* TlKS in Pnma: r2SCAN hole conductivity effective mass (directional harmonic mean) 1.863 m0
* CuSF in C2/m: SCAN+rVV10 N(E) within ~0.4 eV of E_F 0.502 states/eV per atom
* CdSnSe in Cmme: PBEsol mean atomic volume 25.1 A^3/atom
* Be4CoAl in F-43m: PET-OMat-S (machine-learned potential) VRH shear modulus G 145.7 GPa, modulus of elasticity (Hill average) 328.5 GPa, elastic modulus C11 351.1 GPa, elastic modulus C12 44.93 GPa, elastic modulus C44 140.9 GPa, Poisson's ratio (Voigt–Reuss–Hill average) 0.128